- bimolecular oxidative-addition reaction between RhCl(CO)$_{2}$(g) and NH$_{3}$(g) producing RhH(NH$_{2}$)Cl(CO)$_{2}$(g): r²SCAN-D4//ωB97X-D3(BJ) (remark: the same calculation in ωB97M-V missed its lab check on activation energies) H(TS) − H(separated reactants) at 298 K on the singlet (S = 0) surface 29.0 kJ/mol
- hydrogenated amorphous silicon-carbon alloy (a-SiC:H) with 42 at.% H (model composition Si$_{40}$C$_{44}$H$_{60}$), reaction Si-C + H2 → Si-H + H-C of one molecule with one Si-C bond, for one typical 1.88 Å bond joining the target Si (neighbors: 1 H, 3 C) to the leaving C (neighbors: 2 H, 2 Si, angles to this bond 108°, 111° and 112°): PBE0-D3(BJ) on r²SCAN+rVV10 geometries (remark: not checked against measurements; the glass is a bond-switching model) energy of the unreacted molecule adjacent to the bond vs. the isolated molecule and guest-free glass 0.14 eV
- Co at the Σ5(001) twist GB in fcc Rh, solute in place of Rh, solute density per area 1.38 nm⁻²: PBEsol moment on the Co solute atom 1.63 μ_B
- α-alumina [#167], complex formed by F on the O site and a H interstitial defect, net charge 0 e: r2SCAN (remark: such values missed their lab check) initial-state chemical shift of the oxygen 1s binding energy for one atom 2.5 Å from the centre of the defect, referenced to the perfect lattice 0.34 eV, initial-state O 1s core-level binding-energy shift relative to the perfect crystal, averaged over 2 atoms 2.6 Å from the defect center (3rd highest value among 3 site types at that distance) 0.09 eV, O 1s BE(defective) − BE(pristine), initial state only, single atom, 2nd highest value of 3 kinds of site at 2.6 Å from the defect centre 0.25 eV, initial-state ΔE$_{B}$(O 1s), defective minus perfect crystal, for a single atom 2.6 Å from the defect centre (highest signed value of 3 site types there) 0.34 eV, initial-state chemical shift of the oxygen 1s binding energy for one atom 2.7 Å from the centre of the defect, referenced to the perfect lattice -0.30 eV, initial-state chemical shift of the oxygen 1s binding energy for one atom 2.8 Å from the centre of the defect, referenced to the perfect lattice -0.12 eV
- amorphous HfO2 with 6.7 OH per nm², reaction O-H* + Ru(EtCp)2 → O-Ru(EtCp)* + EtCpH (Ru(EtCp)2 = bis(ethylcyclopentadienyl)ruthenium), 1.19 nm² cell: rev-vdW-DF2//r²SCAN+rVV10 (remark: r2SCAN+rVV10 missed its lab check on barriers; one patch of a glass that a learned potential made) energy of the transition state with respect to the separated reactants 0.82 eV
- gas-phase electron–WO(OH)₂ collision process yielding the W(OH)₂⁺ fragment ion, a neutral O atom and 2 free electrons: B2GP-PLYP-D3(BJ)//ωB97X-D3(BJ) (remark: not checked against measurements) thermochemical threshold at 0 K 14.72 eV
- aluminum phosphide (AlP) [#216], Ge substituting for P at an intrinsic stacking fault (ISF) on (111), charge state -1, relative to its bulk site on the lower-energy side of the polar fault: r²SCAN (VASP) (remark: not checked against measurements; uncertain by about 0.005 eV from the potential step across the fault) segregation energy E$_{seg}$ (negative if favourable) in locally hexagonal stacking, 0.4 Å from the fault centre on the anion-face side 0.008 eV, E$_{site}$ at d = 2.8 Å from the fault center (cation-face side, hexagonal layer) 0.046 eV, E$_{site}$ (cubic stacking, 3.6 Å from the fault midplane toward the anion face) -0.009 eV, E$_{seg}$ (cubic stacking, 5.9 Å from the fault midplane toward the cation face) 0.066 eV, E$_{site}$ (cubic stacking, 9.9 Å from the fault midplane toward the anion face) 0.000 eV
- gas-phase ion-pair formation e⁻ + AlH(NMe3) → AlH⁻ + NMe3⁺ + e⁻: ωB97M-V//ωB97X-D3(BJ) (remark: not checked against measurements) thermochemical threshold at 0 K 8.34 eV